Computed values

[HSE06 on r2SCAN geometries] amorphous In-Ga-Zn oxide (In:Ga:Zn = 1:4:1), Ga atom (neighbours O at 1.80, 1.83, 1.88 and 1.96 Å; nearest metal Ga at 3.09 Å; 3.34 Å from the defect) at an O vacancy (charge +2; the missing O was bonded to 3 Ga; nearest metals Ga at 2.4 Å, Ga at 2.8 Å, Ga at 2.9 Å, Ga at 3.2 Å and Ga at 3.3 Å) (remark: such values missed their lab check; a learned potential made the glass; includes a lasting rearrangement of the glass): ⁷¹Ga quadrupole coupling constant (C_Q) = 29.2 MHz, η_Q = 0.08
[DFT (r2SCAN)] amorphous In-Ga mixed oxide with a molar In-to-Ga ratio of 1:5, Ga atom (bonded to 5 O; 3.95 Å from the defect) (the higher in coupling of 2 such) at an O vacancy holding one H (charge -1; as H on metal; the missing O was bonded to 3 Ga; nearest metals Ga at 1.8 Å, Ga at 1.8 Å, Ga at 2.6 Å, Ga at 3.4 Å and Ga at 3.5 Å) (remark: such values missed their lab check; a learned potential made the glass; metals trap two of the electrons, and in HSE06 such forms are almost never as stable as charge +1; includes a lasting rearrangement of the glass): ⁷¹Ga quadrupole coupling constant (C_Q) = -12.3 MHz, η_Q = 0.44
[LAK on r2SCAN geometries] amorphous In-Ga oxide (In:Ga = 1:2), Ga atom (bonded to 4 O; 3.12 Å from the defect) at an O vacancy holding one H (charge -1; as H on metal; the missing O was bonded to 2 In and 1 Ga; nearest metals In at 1.6 Å, Ga at 1.8 Å, In at 2.5 Å, Ga at 3.1 Å and Ga at 3.3 Å) (remark: such values missed their lab check; a learned potential made the glass; metals trap two of the electrons, and in HSE06 such forms are almost never as stable as charge +1): ⁷¹Ga quadrupole coupling constant (C_Q) = 22.4 MHz
[LAK on r2SCAN geometries] amorphous Ga-Zn oxide (Ga:Zn = 1:2), Ga atom (bonded to 4 O at 1.81 to 1.90 Å), defect-free, quenched sample 6 (remark: such values missed their lab check; a learned potential made the glass): ⁷¹Ga quadrupole coupling constant (C_Q) = 16.6 MHz
[HSE06 on r2SCAN geometries] amorphous form of Ga₂O₃, Ga atom (bonded to 5 O; 3.24 Å from the defect) at interstitial H (charge -1; as H on metal; nearest metals Ga at 1.5 Å, Ga at 2.5 Å, Ga at 2.8 Å, Ga at 3.0 Å and Ga at 3.2 Å) (remark: such values missed their lab check; a learned potential made the glass; usually not the lowest form at this charge; includes a lasting rearrangement of the glass): ⁷¹Ga quadrupole coupling constant (C_Q) = -19.5 MHz
[DFT (r2SCAN)] amorphous Ga-Zn mixed oxide with a molar Ga-to-Zn ratio of 5:1, Ga atom (with a share of the trapped electrons; neighbours O at 1.84, 1.84 and 1.87 Å; nearest metal Ga at 2.40 Å; 1.68 Å from the defect) at an O vacancy (charge 0; the missing O was bonded to 2 Ga and 1 Zn; nearest metals Ga at 1.6 Å, Ga at 1.7 Å, Zn at 2.6 Å, Ga at 3.0 Å and Ga at 3.3 Å) (remark: such values missed their lab check; a learned potential made the glass): ⁷¹Ga quadrupole coupling constant (C_Q) = -12.2 MHz, η_Q = 0.40
[DFT (r2SCAN)] a-In–Ga–Zn–O with cation ratio In:Ga:Zn = 3:2:1, Ga atom (neighbours O at 1.87, 1.89, 1.92, 1.94 and 2.02 Å; nearest metal Ga at 3.05 Å; 2.59 Å from the defect) at interstitial H (charge +1; as a hydroxyl; nearest metals Ga at 2.4 Å, Ga at 2.6 Å, Ga at 2.6 Å, In at 2.6 Å and In at 2.9 Å) (remark: such values missed their lab check; a learned potential made the glass): ⁷¹Ga quadrupole coupling constant (C_Q) = 25.7 MHz, η_Q = 0.23